Computed values

formula	symmetry	case	theory	remark	result	measured
C2 Hf1 Nb1	No. 123	-	vdW-DF	-	lowest zone-center optical phonon frequency (negative if imaginary) 178.4 1/cm	-
Cl1 N1 Pd2	No. 115	-	PET-OMat-S (machine-learned potential)	-	lowest zone-center optical phonon frequency (negative if imaginary) 105.3 1/cm	-
Mg1 N2 Sn1	No. 160	under biaxial strain of +3% in the (11-20) plane, other dimensions fixed	DFT (LDA)	-	lowest zone-center optical phonon frequency (negative if imaginary) 118.5 1/cm	-
hcp Mg	-	-	CHGNet 0.3.0 (machine-learned potential)	-	lowest zone-center optical phonon frequency (negative if imaginary) 85.71 1/cm	-
Hf1 Si1	No. 65	-	DFT (PBE)	-	lowest zone-center optical phonon frequency (negative if imaginary) 88.57 1/cm	-
Ni1 V2	No. 225	-	PET-OMat-S (machine-learned potential)	-	lowest zone-center optical phonon frequency (negative if imaginary) 216.6 1/cm	-
O4 Si1 Ti1	No. 3	-	DFT (PBEsol)	-	lowest zone-center optical phonon frequency (negative if imaginary) 33.63 1/cm	-
Hf1 S2 Se2 Zr1	-	free-standing 2D crystal	DFT (PBE)	-	lowest zone-center optical phonon frequency (negative if imaginary) 52.43 1/cm	-
Al2 C4 Mo3 Ti3	No. 164	-	SevenNet-l3i5 (machine-learned potential)	-	lowest zone-center optical phonon frequency (negative if imaginary) 47.83 1/cm	-
Co1 Fe2 Pd1	No. 123	-3% (001) biaxial strain	DFT (PBE)	-	lowest zone-center optical phonon frequency (negative if imaginary) 110.1 1/cm	-
O4 Si1 Sn1	No. 65	+1.5% (001) biaxial strain	DFT (PBEsol)	-	lowest zone-center optical phonon frequency (negative if imaginary) 144.4 1/cm; ⟨ε∞⟩ 4.148	-
Al1 Ga1 N1 P1	No. 156	-	DFT (PBE)	-	lowest zone-center optical phonon frequency (negative if imaginary) 112.1 1/cm	-
alpha-CaF2	-	at 2.5 GPa	DFT (PBEsol)	-	lowest zone-center optical phonon frequency (negative if imaginary) 269.6 1/cm; ⟨ε∞⟩ 2.336; n∞ (orientational average) 1.528; linear birefringence (e-ray index minus o-ray index) 0.000	CaF2 (Fm-3m): size of the birefringence 0.0025 (evaporated film, from columnar microstructure, optic axis normal to film); CaF2 (Fm-3m) at ambient pressure: refractive index 1.434 (average index); CaF2 (fluorite, Fm-3m) at ambient pressure: electronic permittivity 2.06 (at optical frequencies)
Al1 O4 Ta1	No. 119	-	DFT (PBE)	-	lowest zone-center optical phonon frequency (negative if imaginary) 168.2 1/cm; ⟨ε∞⟩ 4.416; n∞ (orientational average) 2.101; linear birefringence (e-ray index minus o-ray index) 0.007	-
Fe1 Ni1 Sb1	No. 216	-	AM05	not the ground state	lowest zone-center optical phonon frequency (negative if imaginary) 169.7 1/cm	-
As1 In4 N3	No. 215	-	DFT (PBEsol)	-	lowest zone-center optical phonon frequency (negative if imaginary) 81.22 1/cm	-
In1 N2 Sc1	No. 123	-	DFT (r2SCAN)	-	lowest zone-center optical phonon frequency (negative if imaginary) 163.3 1/cm	-
wurtzite GaAs	No. 186	-	MACE-MPA-0+D3(BJ) (machine-learned potential)	-	lowest zone-center optical phonon frequency (negative if imaginary) 67.71 1/cm	-
chalcopyrite CdSiAs2	No. 122	-	PET-OMAD-S+D3(BJ) (machine-learned potential)	-	lowest zone-center optical phonon frequency (negative if imaginary) 38.74 1/cm	-
K2AgSbCl6	Fm-3m	at 1 GPa	PET-OMat-S (machine-learned potential)	-	lowest zone-center optical phonon frequency (negative if imaginary) -64.41 1/cm	-
C2 Hf1 Ta1	No. 123	-	DFT (PBE)	-	lowest zone-center optical phonon frequency (negative if imaginary) 157.7 1/cm	-
Cd2 Se1 Te1	No. 160	-1% (0001) biaxial strain	PBE+D3(BJ)	-	lowest zone-center optical phonon frequency (negative if imaginary) 27.80 1/cm	-
Hf1 O8 Si2 Sn1	No. 119	-	DFT (r2SCAN)	-	lowest zone-center optical phonon frequency (negative if imaginary) 145.3 1/cm	-
NiAs-type MnSe	P63/mmc	-1% biaxial strain in the (0001) plane	DFT (PBE)	-	lowest zone-center optical phonon frequency (negative if imaginary) 87.67 1/cm	-